When ordered GaTe₀.₅Se₀.₅ (P6̄m2, No. 187) is calculated with MACE-MPA-0+D3(BJ) (machine-learned potential), the lowest optical phonon frequency at Γ (imaginary shown as negative) is 23.58 cm⁻¹.